Simulation summary

compound, system, theory, remark, result
"OH-terminated α-cristobalite SiO2(101), 4.9 single SiOH/nm²", "reaction O-H* + Mo(NMe2)4 → O-Mo(NMe2)3* + HNMe2 (first ligand exchange), surface supercell of 1.63 nm²", HSE06-D3(BJ)//r2SCAN+rVV10, not checked against measurements, "E_ads of the unreacted molecule (negative = bound) -1.01 eV; ΔE_rxn from the separated reactants to the separated products, at the most favourable site found -1.16 eV"
Si(100)-(2×1) surface with every surface dimer terminated by one H per atom, "etch step (*Si)SiF3 + H2O(g) → *SiH + SiF3(OH)(g) (H2O breaking the last Si-Si back bond; once the site has reacted with 2 HF), cell area 1.18 nm²", ωB97M-V//r2SCAN+rVV10, not checked against measurements, "adsorption energy E_ads prior to reaction, with negative values for exothermic adsorption -0.27 eV; ΔE_rxn (separated reactants → separated products) -1.12 eV; energy of the adsorbed product state with respect to the separated reactants -1.51 eV; product desorption energy 0.39 eV"